First-principles data

Formula & System & Method & Remark & Energy change of the surface reaction, each species adsorbed on its own [eV] \\
\hline
the reaction Ru(cod)(CO)3* → Ru(CO)3* + cod* on Ru(0001) & cod: 1,5-cyclooctadiene & optB88-vdW//rev-vdW-DF2 & this method puts whole depositions too far uphill; a ligand is bound by another atom than usual & -0.08 \\